Calculated properties

α-aluminum oxide (space group R-3c), Ru interstitial, charge +2, atom: Ru with 6 O at 2.05 Å and 2 Al at 2.27 Å, part of the defect
functional: PBEsol ΔSCF on r2SCAN geometries
remark: such values missed their lab check, which had only other elements
Ru 3d core-level binding energy shift relative to substitutional Ru on the Al site in charge state -1: 2.55 eV